Formula; System; Method; Remark; Result
RuO2* → RuO* + O* on Ru(10-15); -; RPBE//rev-vdW-DF2; -; "Ea from the adsorbed reactant 0.41 eV; ETS − E(gas-phase reactant) -4.76 eV"
reaction Mo(CH2CHCH2)Cp(CO)2* → Mo(CH2CHCH2)Cp(CO)* + CO* on Mo(110) precovered with 2.9 CH2CHCH2 per nm²; cell cross-section 1.75 nm^2; RPBE//rev-vdW-DF2; "the layer rearranges into a higher form than its reference, and a lower one may exist; an adsorbed state may be short-lived; the search may have missed a lower arrangement of the layer; only an estimate, as no saddle converged; the reactant is unbound in this method, so this means little"; Ea from the adsorbed reactant 0.49 eV
the reaction CH2CHCHCH2* → CH2CHCCH2* + H* on Rh(211); -; r²SCAN+rVV10//rev-vdW-DF2; "the same calculation in rev-vdW-DF2 missed its lab check; the slab's lower magnetic state isn't used"; "Ea from the adsorbed reactant 0.99 eV; ETS − E(gas-phase reactant) -2.31 eV"